With G0W0 from r2SCAN, we obtain for Mg3O4Zn (Pm-3m) a computed difference between the direct and fundamental G0W0 band gaps without excitonic effects of 1.28 eV.
Calculations on AuMo2N3 (P-6m2) with r²SCAN yield a B0 of 285 GPa.